Calculated properties

Q: What does r2SCAN give for the (100) surface of K2MnI5 (I4mm) (12.5 Å film)?
A: The magnetic moment is 0.50 μB/atom.

Q: What does r2SCAN+rVV10 give for VMnKF6 (11-20) (P312, trigonal) (5.5 Å film)?
A: The magnetic moment is 0.78 μB/atom.